Calculated properties

Compound & Space group & Method & Result \\
\hline
ordered Mg$_{0.5}$Hg$_{0.5}$Te & P$\bar{4}$m2, #115 & HSE06+SOC & undoped Seebeck coefficient (a, 600 K) -674 μV/K; undoped Seebeck coefficient (a, 900 K) -438 μV/K; undoped Seebeck coefficient (c, 600 K) -645 μV/K; undoped Seebeck coefficient (c, 900 K) -416 μV/K \\
tribarium silicate & I4/mcm, #140 & r2SCAN & rms displacement along one axis (O, 0 K) 6.7 pm; rms displacement along one axis (O, 300 K) 11.8 pm; rms displacement along one axis (Si, 0 K) 4.3 pm; rms displacement along one axis (Si, 300 K) 7.6 pm; rms displacement along one axis (Ba, 0 K) 3.8 pm; rms displacement along one axis (Ba, 300 K) 9.3 pm \\